Ni2Pt3Ti5Ge5 (space group C2), In incorporated on the Ge sublattice (site 1 of 3), 1/10 substitution | r2SCAN+SOC (remark: doubtful: it includes the strain energy of another functional's geometry) | substitution energy E_sub 1.39 eV
CuMo (space group P4/mmm), vanadium incorporated on the Mo sublattice, 1/16 substitution | mBEEF (remark: doubtful: it includes the strain energy of another functional's geometry) | substitution energy E_sub -0.35 eV
MoW4Nb2Ta (space group Pmmm), Ti incorporated on the Nb sublattice, 1/8 substitution | r2SCAN | substitution energy E_sub 0.09 eV
Hf5Si3 (space group P63/mcm), Ga incorporated on the Si sublattice, 1/12 substitution | PBEsol | substitution energy E_sub 0.76 eV
Y2RhSi3 (space group P63/mmc), Zr substituting for Y (next to 12 Si), 1 in 8 | HSE06 (remark: doubtful: it includes the strain energy of another functional's geometry) | substitution energy E_sub 0.51 eV
Ta3CN2 (space group P-6m2), O incorporated on the C sublattice, 1/8 substitution | PBEsol | substitution energy E_sub -4.03 eV
SnSb2Te4 (space group R-3m), P incorporated on the Sb sublattice, 1/8 substitution | MACE-MPA-0 (machine-learned potential) (remark: doubtful: it includes the strain energy of another functional's geometry) | substitution energy E_sub 1.01 eV
Mo2TiSe6 (space group P3m1), Te incorporated on the Se sublattice (site 6 of 6), 1/24 substitution | mBEEF (remark: doubtful: it includes the strain energy of another functional's geometry) | substitution energy E_sub 0.46 eV